formula, symmetry, system, method, remark, result
InGaO3, R-3, +1% biaxial strain in the (0001) plane, DFT (r2SCAN), -, strain perpendicular to the (0001) plane -0.854 %
BaSr2Ti3O9, P-3m1, +1.5% biaxial strain in the (0001) plane, DFT (r2SCAN), doubtful: the result may have an error that comes from the set-up or the analysis, harmonic average of the effective mass of holes over crystal directions 1.254 m_0
In2Ga3AuBi6, P3m1, -, PET-OMAD-S (machine-learned potential), -, mean atomic volume 33.7 A^3/atom
MgGePSb, R3m, -, vdW-DF-cx, -, theoretical energy gap 0.00 eV